DFT results

We ran DFT (PBEsol) on titanium dioxide-II (001) (9.8-Å-thick slab) and found that its electron affinity χ is 4.45 eV. Experiment gives TiO2 (phase not stated) an electron affinity of 4.1 eV (from conduction band minimum versus vacuum).
We ran DFT (PBEsol) on monoclinic HfMoN₂O₂ (110) (C2/m) (7.5-Å-thick slab) and found that its electron affinity χ is 4.87 eV.
We ran PBE+D3 on a free-standing 2D crystal of orthorhombic GaTeCl (Pnnm) (1-layer slab) and found that its electron affinity χ is 4.17 eV.
We ran r2SCAN meta-GGA on orthorhombic AgTaS₃ (110) (Cmcm) (13.2-Å-thick slab) and found that its electron affinity χ is 5.57 eV.
We ran HSE06@PBE on α-germanium telluride (11-20) (R3m) (4.2-Å-thick slab) and found that its electron affinity χ is 3.83 eV. Experiment gives GeTe (R3m) an electron affinity of 4.2 eV (2e+20 carriers per cm³, from Al-Al2O3-GeTe junction, tunnelling).
When monoclinic ordered Sn₀.₅Ge₀.₅O₂ (010) (P2₁/c) (7.4-Å-thick slab) is calculated with HSE06@PBE, the electron affinity χ is 6.20 eV.
When tetragonal Ba₄In₂S₅Te₂ (100) (P4/mbm) (12.7-Å-thick slab) is calculated with DFT (PBE), the electron affinity χ is 2.85 eV.
We ran HSE06@PBE on a (100)-oriented surface of cotunnite (lead(II) chloride) (Pnma) (7.5-Å-thick slab) and found that its electron affinity χ is 2.64 eV.
When wurtzite cadmium telluride (11-20) (11.5-Å-thick slab) is calculated with DFT (PBEsol), the electron affinity χ is 3.84 eV. In the lab, CdTe (cubic, F-43m) shows an electron affinity of 4.28 eV.
When a free-standing 2D crystal of hexagonal boron nitride (BN) (P-6m2) (3L) is calculated with r²SCAN+rVV10, the electron affinity χ is 1.02 eV. Experimentally, BN (cubic, F-43m) has an electron affinity of -0.3 eV.
We ran HSE06@PBE on a free-standing 2D crystal of CdI2-type hafnium diselenide (1-layer slab) and found that its electron affinity χ is 4.60 eV.
When rutile-type silica (100) (8.4-Å-thick slab) is calculated with DFT (PBEsol), the electron affinity χ is 3.95 eV. In the lab, SiO2 (amorphous) shows an electron affinity of 0.9 eV (300 K, approximate).
When the (001) surface of Pb3SSe2 (Immm) (12.8 Å film) is calculated with DFT-LDA, the electron affinity χ is 4.09 eV.
We ran HSE06@PBE on a (0001) film of GaAlO3 (about 9 Å thick, with Bi for the outermost Ga) and found that its electron affinity χ is 0.94 eV.
We ran DFT-LDA on B1 yttrium nitride (001) (14.6-Å-thick slab) and found that its electron affinity χ is 3.41 eV.
When a free-standing 2D crystal of BiSbTe₃ is calculated with DFT-LDA, the electron affinity χ is 4.53 eV.